Computed values

1. LiAgC2 (space group P-6m2), -1.5% biaxial strain in the (0001) plane: HSE06+BSE lowest direct exciton binding energy 0.434 eV, photon energy of the first optically allowed exciton resonance 2.851 eV, BSE refractive index at 589 nm 2.496
2. BiLi3O4 (space group I-43m, No. 217), using the Li3NbO4 cell parameters: G0W0+BSE lowest direct exciton binding energy 0.767 eV, BSE refractive index at 589 nm 2.068